1. Sc4Co3Zn (P4/mmm): r2SCAN meta-GGA relative change in magnetic moment per unit volumetric strain, (dM/M)/(dV/V) 1.46, B 87.7 GPa
2. ZnCuYAs2 (#156): r2SCAN meta-GGA ⟨q_Bader⟩(Y) 1.80 e, ⟨q_Bader⟩(Cu) 0.18 e, ⟨q_Bader⟩(Zn) 0.59 e, ⟨q_Bader⟩(As) -1.29 e